First-principles data

We ran r2SCAN meta-GGA on Y₂Re₃Ru(101̄2) (P6₃/mmc) and found that its surface energy is 2.30 J/m².